When an O atom (bonded to C and Ru; O-C 1.25 Å, O-Ru 2.11 Å) of intact adsorbed Ru(acac)3 on Ru(0001) (clean surface) (adsorbed at a surface density of 0.63 × 10¹⁴ per cm²) is calculated with r2SCAN ΔSCF on r2SCAN+rVV10 geometries (remark: its lab check passed, but had no case like this; partly dissociated, with a bond stretched by over 18%), the O 1s BE (vs. EF, one-point calibration to experiment) is 530.95 eV.
We ran HSE06 (partly with r2SCAN force constants) + T-matrix and Boltzmann transport on substitutional Te in cubic diamond (C) (q = +1, 1 unpaired spin, without phonon-carrier scattering) (remark: the same calculation in r2SCAN missed its lab check on dopants that give free carriers; leaves out scattering by the defect's spin or reorientation; from a small supercell, whose images affect the defect strongly) and found that its phonon thermal conductivity at room temperature and a defect density of 1 × 10¹⁷ cm⁻³ is 2550 W/m-K, its kL (300 K, defect conc. 1e18 cm⁻³) is 2230 W/m-K, its κ_lat(300 K) at a defect concentration of 1×10¹⁹ cm⁻³ is 1260 W/m-K and its lattice thermal conductivity at room temperature for a defect concentration of 1 × 10²⁰ cm⁻³ is 337 W/m-K.
When Gd on the Hf site in HfO2 [P42/nmc] is calculated with DD-RSH-CAM, the off-centre displacement of the Gd atom at charge +1 is 0.11 angstrom.
When polar orthorhombic (Pca2_1) HfO2, Al on 3.12% of cation sites, Sc on 3.12% of cation sites, compensating O vacancies on 1.56% of O sites (mechanically free, single Hf30AlScO63 SQS, monodomain, long axis as 1, polarization as 3, sign of P taken from the fluorite reference) is calculated with r2SCAN (remark: not checked against measurements), the e33 is -1.39 C/m2, the e31 is -1.58 C/m2, the e32 is -1.30 C/m2, the e15 is -0.20 C/m2 and the e24 is 0.59 C/m2.
When a Zn atom (with a share of the trapped electrons; neighbours O at 2.02, 2.03 and 2.16 Å; nearest metal Zn at 2.34 Å; 2.7 Å from the defect) at interstitial H (charge -1; as a hydroxyl; nearest metals Zn at 2.4 Å, Zn at 2.4 Å, Zn at 2.4 Å, Zn at 2.7 Å and Ga at 2.9 Å) in amorphous Ga-Zn oxide (Ga:Zn = 1:2) is calculated with r2SCAN (remark: not checked against measurements; a learned potential made the glass; it may ionize in a larger cell; metals trap two of the electrons, and in HSE06 such forms are almost never as stable as charge +1; includes a lasting rearrangement of the glass; without the cell's charged background, about 0.2 eV higher per unit of positive charge; with the core hole its sign may differ), the initial-state ΔBE(Zn 1s) vs. the Zn mean in the defect-free film is 0.36 eV and the defect-induced initial-state shift in the Zn 1s binding energy of the same atom is 0.09 eV.
We ran ωB97X-D3(BJ) on the reactant adduct in the vapor-phase protolysis step MoO(CH3O)Cl3 + CH3OH → MoO(CH3O)2Cl2 + HCl (total electron spin 0) and found that its Mo-Cl internuclear distance for the bond broken in going from reactants to products is 2.35 angstrom, its Mayer bond order of the Mo–Cl bond broken in the reaction is 0.95, its H-O internuclear distance for the bond broken in going from reactants to products is 0.97 angstrom, its Mayer bond order of the H–O bond broken in the reaction is 0.93, its distance between the Mo and O atoms that become bonded in the reaction is 2.46 angstrom and its MBO of the Mo–O bond that forms in the reaction is 0.23.
When the reaction Si-O + H2S → Si-SH + H-O of one molecule with one Si-O bond in glassy HfSiO4 (lowest obtained in a survey of bonds of the same type) is calculated with r2SCAN on r2SCAN+rVV10 geometries (remark: the same calculation in r2SCAN+rVV10 missed its lab check on reaction energies; a learned potential made the glass; the search is unsure in glasses with a metal; the attacked bond doesn't fully break), the reaction energy relative to the gas-phase molecule and the pristine glass (negative = exothermic) is 0.15 eV.
We ran r2SCAN ΔSCF on r2SCAN+rVV10 geometries on a Zr atom (bonded to 4 Cl, and to 2 O of the surface) of intact adsorbed ZrCl4 on AlN(10-10), with one OH on each top Al and one H on each top N (coverage 1.08 per nm²) (remark: its lab check passed, but had no case like this; the surface is metastable, as it has a lower form; its calibration, in a metal, may not carry over; less sure for a transition metal in a compound) and found that its Zr 3d5/2 BE (vs. E_vac of the adsorbate-free surface, one-point calibration to experiment) is 187.18 eV.